Calculated properties

## GeSSe, sheet, +3% biaxial strain in its plane
GGA-PBE results
calculated smallest direct gap: 0.722 eV

## HgZnS2 (P63mc)
r2SCAN+D3(BJ) results
bulk modulus: 68 GPa

## orthorhombic ZrSiO4 (Pmc21)
GGA-PBE results
calculated band gap: 2.8 eV
experimental value: ZrSiO4 (body-centred tetragonal, I41/amd): band gap = 6.5 eV (approximate)

## orthorhombic Li2ClBr (Amm2)
HSE06@PBE results
calculated smallest direct gap: 5.845 eV

## trigonal FeCu2SSe2 (P3m1), uniaxial strain ∥ [11-20]: +2%
HSE results
largest spin moment on one atom: 2.950 μB

## CsRbMnF4 (Pna21)
r²SCAN results
net moment: 0.0 μB per atom

## hexagonal WN (P63mc)
r²SCAN results
density of states within about 0.2 eV of the Fermi level: 0.655 states/eV per atom
mean Fermi velocity: 4.067 10⁵ m/s

## orthorhombic InOH (Fddd), in the unit cell of InOF
GGA-PBE results
hole mass (harmonic mean over directions): 1.482 m_e

## HfSnS4 (P2/m), +3% biaxial strain in the (100) plane, other dimensions held
SevenNet-l3i5+D3(BJ) (machine-learned potential) results
lowest optical phonon at the zone centre (negative if imaginary): 60.02 cm⁻¹

## orthorhombic TaTiSi2 (Immm), +2% equibiaxial strain in (010)
MACE-MPA-0 (machine-learned potential) results
energy relative to the unstrained cell: 10.75 meV/atom
mean in-plane stress, positive in tension: 5.193 GPa

## WMo2ReS8 (P3m1), +1% biaxial strain in the (0001) plane
PBE+D3(BJ) results
strain normal to the (0001) plane: -0.437 %

## tetragonal NiRuFe2 (P4/mmm)
PET-OMat-S (machine-learned potential) results
remark: not the ground state
energy of formation: 0.1 eV per atom